First-principles data

Crystal, Symmetry, Functional, Result, experiment
La-123 (Ba2LaCu3O7), -, r2SCAN meta-GGA, mass density 6.64 g cm⁻³; crystal binding energy relative to isolated atoms 5.07 eV/atom; density of states at the Fermi energy 0.231 per eV per atom, -
1T-SnSeS, -, r2SCAN+rVV10, mass density 5.15 g cm⁻³; E_hull (compound itself excluded from the hull) 14 meV per atom; crystal binding energy relative to isolated atoms 3.55 eV/atom, -
Hf2Te, P63/mmc, r2SCAN meta-GGA, mass density 11.41 g cm⁻³; E_hull (compound itself excluded from the hull) 85 meV per atom; crystal binding energy relative to isolated atoms 5.49 eV/atom; density of states at the Fermi energy 0.35 per eV per atom, -
Al2(CN2)C, P-4m2, r2SCAN meta-GGA, mass density 2.40 g cm⁻³; E_hull (compound itself excluded from the hull) 709 meV per atom; crystal binding energy relative to isolated atoms 5.71 eV/atom, -
TiNb5C5, Cm, r2SCAN meta-GGA, mass density 7.18 g cm⁻³; E_hull (compound itself excluded from the hull) -23 meV per atom; crystal binding energy relative to isolated atoms 7.58 eV/atom; density of states at the Fermi energy 0.30 per eV per atom, -
Gd2Mo4O15, P21/c, r2SCAN+U, mass density 4.66 g cm⁻³; E_hull (compound itself excluded from the hull) 44 meV per atom, -
Ti3C2Sb, P6_3/mmc, r2SCAN meta-GGA, mass density 6.04 g cm⁻³; E_hull (compound itself excluded from the hull) -9 meV per atom; crystal binding energy relative to isolated atoms 6.16 eV/atom; density of states at the Fermi energy 0.40 per eV per atom, -
Zn3BeTe4, P-43m, r2SCAN+rVV10, mass density 5.56 g cm⁻³; E_hull (compound itself excluded from the hull) 11 meV per atom; crystal binding energy relative to isolated atoms 2.86 eV/atom, -
Y2MoTe3O12, Pnma, r2SCAN+rVV10, mass density 5.64 g cm⁻³; E_hull (compound itself excluded from the hull) -26 meV per atom; crystal binding energy relative to isolated atoms 5.38 eV/atom, -
2H-TaSe2, -, rev-vdW-DF2, mass density 8.43 g cm⁻³; E_hull (compound itself excluded from the hull) 5 meV per atom; density of states at the Fermi energy 0.93 per eV per atom, density 8.669 g/cm³ (2H)
Tm3Ni2Hg2, Cmmm, r2SCAN+rVV10, mass density 12.11 g cm⁻³; E_hull (compound itself excluded from the hull) 8 meV per atom; density of states at the Fermi energy 0.55 per eV per atom, -
In3AsSe3, Cm, r2SCAN+rVV10, mass density 5.33 g cm⁻³; E_hull (compound itself excluded from the hull) 18 meV per atom; crystal binding energy relative to isolated atoms 3.30 eV/atom, -
Sr7ZrN6, Pbcn, r2SCAN meta-GGA, mass density 4.60 g cm⁻³; E_hull (compound itself excluded from the hull) 28 meV per atom; crystal binding energy relative to isolated atoms 4.30 eV/atom, -
NaAgPdSe2, C2/m, r2SCAN+rVV10, mass density 5.76 g cm⁻³; E_hull (compound itself excluded from the hull) 53 meV per atom; crystal binding energy relative to isolated atoms 3.37 eV/atom, -
HgCd2SeS2, Cmc21, r2SCAN+rVV10, mass density 5.98 g cm⁻³; E_hull (compound itself excluded from the hull) 29 meV per atom; crystal binding energy relative to isolated atoms 2.62 eV/atom, -
RbNa2NbO4, P2_1/m, r2SCAN meta-GGA, mass density 3.51 g cm⁻³; E_hull (compound itself excluded from the hull) 77 meV per atom; crystal binding energy relative to isolated atoms 4.92 eV/atom, -
Mg2Ag6In, P4_2/mnm, r2SCAN meta-GGA, mass density 8.30 g cm⁻³; E_hull (compound itself excluded from the hull) 8 meV per atom; crystal binding energy relative to isolated atoms 2.68 eV/atom; density of states at the Fermi energy 0.28 per eV per atom, -
D03 Fe3Si, -, r2SCAN meta-GGA, mass density 7.34 g cm⁻³; E_hull (compound itself excluded from the hull) 15 meV per atom; crystal binding energy relative to isolated atoms 4.87 eV/atom, density 7.24 g/cm³ (X-ray)
CuGaCl4, P-42c, r2SCAN+rVV10, mass density 3.23 g cm⁻³; E_hull (compound itself excluded from the hull) -34 meV per atom; crystal binding energy relative to isolated atoms 3.22 eV/atom, -
Pd2Si, P-62m, r2SCAN meta-GGA, mass density 9.45 g cm⁻³; E_hull (compound itself excluded from the hull) -102 meV per atom; crystal binding energy relative to isolated atoms 4.97 eV/atom; density of states at the Fermi energy 0.19 per eV per atom, density 9.59 g/cm³
LiCaAs, Pnma, r2SCAN meta-GGA, mass density 3.30 g cm⁻³; E_hull (compound itself excluded from the hull) -81 meV per atom; crystal binding energy relative to isolated atoms 3.41 eV/atom, -
KMn(CO3)2, P-1, r2SCAN+U, mass density 2.90 g cm⁻³; E_hull (compound itself excluded from the hull) -27 meV per atom, -
α-Tl2Te2O5, -, r2SCAN+rVV10, mass density 7.67 g cm⁻³; E_hull (compound itself excluded from the hull) -13 meV per atom; crystal binding energy relative to isolated atoms 3.74 eV/atom, -
RaTa8O14, Pbam, r2SCAN meta-GGA, mass density 10.91 g cm⁻³; E_hull (compound itself excluded from the hull) -1 meV per atom; crystal binding energy relative to isolated atoms 7.38 eV/atom, -
Hf3Ir, I-42m, r2SCAN+rVV10, mass density 15.21 g cm⁻³; E_hull (compound itself excluded from the hull) 23 meV per atom; crystal binding energy relative to isolated atoms 7.49 eV/atom; density of states at the Fermi energy 0.96 per eV per atom, -
FeZn, P4/mmm, r2SCAN meta-GGA, mass density 8.04 g cm⁻³; E_hull (compound itself excluded from the hull) 9 meV per atom; crystal binding energy relative to isolated atoms 3.07 eV/atom; density of states at the Fermi energy 0.40 per eV per atom, -
Rb2Sn2O3, I2_13, r2SCAN+rVV10, mass density 4.81 g cm⁻³; E_hull (compound itself excluded from the hull) -54 meV per atom; crystal binding energy relative to isolated atoms 4.07 eV/atom, -
MgGa2SiN4, Pmn2_1, r2SCAN+rVV10, mass density 4.71 g cm⁻³; E_hull (compound itself excluded from the hull) 6 meV per atom; crystal binding energy relative to isolated atoms 5.05 eV/atom, -
TaNi9Sb2, P4/mmm, r2SCAN meta-GGA, mass density 10.61 g cm⁻³; E_hull (compound itself excluded from the hull) 30 meV per atom; crystal binding energy relative to isolated atoms 4.75 eV/atom; density of states at the Fermi energy 0.46 per eV per atom, -
tetradymite-type Sb2Te2S, R-3m, r2SCAN meta-GGA, mass density 5.65 g cm⁻³; E_hull (compound itself excluded from the hull) 4 meV per atom; crystal binding energy relative to isolated atoms 2.70 eV/atom, -
TiNb3O6, R-3, r2SCAN+U, mass density 5.36 g cm⁻³; E_hull (compound itself excluded from the hull) -42 meV per atom, -
Cd3BeS4, I-42m, r2SCAN meta-GGA, mass density 4.46 g cm⁻³; E_hull (compound itself excluded from the hull) 31 meV per atom, -